Crystal; Symmetry; Case; Theory; Result
In2SnAs; P63/mmc; -; optPBE-vdW; formation energy from the elements 0.00 eV atom⁻¹
monoclinic Sn3Ge2Si7; Cm; -1.2% uniaxial deformation along [001]; r2SCAN meta-GGA; "density of electronic states g(E) within roughly 0.4 eV on either side of the Fermi level 0.063 states/eV per atom; E_strained − E_unstrained 1.087 meV per atom; longitudinal stress in uniaxial tension (+) or compression (−) -1.172 GPa"
tetragonal Ag2LiSbSe4; I-4; -; evGW0@r2SCAN; calculated min. direct gap 1.273 eV
ZrRuCoGe; F-43m; -; HSEsol; net magnetic moment μ 0.25 μB/atom